DFT results

formula, symmetry, system, method, Be-N-P angle [degrees]
zinc-blende InP, F-43m, "Be on In's site next to N on P's site, charge +2, Cs symmetry, atom: the defect's N, with 1 Be and 1 P as neighbours", DFT-r2SCAN, 130